HgK₂Se₄Sn [I4̄2m] by r2SCAN+rVV10 → net magnetization 0.0 μB/atom